Simulation summary

3C-SiC (space group F-43m), W-for-Si substitution (WSi), charge +1, 1 unpaired electron
functional: hybrid DFT (HSE06)
remark: from a small supercell, whose images affect the defect strongly; the force constants are rough
on-site IFC of W (softest axis): 26.9 eV/Å²
on-site IFC of W (intermediate axis): 26.9 eV/Å²
on-site force constant of W along the stiffest direction: 41.2 eV/Å²